Compound & Symmetry & Case & Functional & Remark & Result \\
\hline
silicon carbide & P6$_{3}$mc, #186 & Al on Si's site at the C core of the basal 90° Shockley partial, 4H polytype, Burgers vector 1/3⟨1-100⟩, line along ⟨11-20⟩, glide plane (0001), core structure: glide set, with the single-period reconstruction, one defect per 12.3 Å of line & dielectric-dependent r2SCAN hybrid on r2SCAN geometries & the same calculation in r2SCAN missed its lab check in Si & segregation energy to the dislocation for charge state -1, sign chosen so that positive means attraction 0.50 eV \\
silicon & Fd-3m, #227 & Tl on Si's site at the Frank partial of interstitial type, Burgers vector 1/3⟨111⟩, line along ⟨110⟩, fault plane (111), core structure: 5/7 ring, with every atom fourfold, one defect per 15.4 Å of line & r²SCAN & this method missed its lab check & dislocation binding energy with the Fermi level at the middle of the band gap, positive if attractive, defect charge -1 in the bulk and +1 at the dislocation core 1.17 eV; segregation energy to the dislocation for charge state +1, sign chosen so that positive means attraction 1.86 eV; segregation energy to the dislocation for charge state 0, sign chosen so that positive means attraction 1.36 eV; segregation energy to the dislocation for charge state -1, sign chosen so that positive means attraction 1.04 eV \\
indium phosphide & F-43m, #216 & Te on P's site at the In core of the 90° Shockley partial, Burgers vector 1/6⟨112⟩, line along ⟨110⟩, glide plane (111), core structure: glide set, with the double-period reconstruction, one defect per 16.7 Å of line & dielectric-dependent r2SCAN hybrid on r2SCAN geometries & the same calculation in r2SCAN missed its lab check in Si; includes the potential of a charged line, which depends on the cell & segregation energy to the dislocation for charge state +1, sign chosen so that positive means attraction 0.57 eV \\
gallium arsenide & F-43m, #216 & Al on Ga's site at the As core of the 90° Shockley partial, Burgers vector 1/6⟨112⟩, line along ⟨110⟩, glide plane (111), core structure: glide set, with the double-period reconstruction, one defect per 16.0 Å of line & HSE06 on r2SCAN geometries & the same calculation in r2SCAN missed its lab check in Si; only the best place tried, as it's hardly bound or is repelled & segregation energy to the dislocation for charge state 0, sign chosen so that positive means attraction 0.01 eV \\
germanium & Fd-3m, #227 & interstitial Fe at the 30° Shockley partial, Burgers vector 1/6⟨112⟩, line along ⟨110⟩, glide plane (111), core structure: glide set, with its core atoms paired along the line, one defect per 16.1 Å of line & dielectric-dependent r2SCAN hybrid on r2SCAN geometries & the same calculation in r2SCAN missed its lab check in Si; an electronic state is unsure & dislocation binding energy with the Fermi level at the middle of the band gap, positive if attractive, defect charge +1 in the bulk and -1 at the dislocation core 0.44 eV \\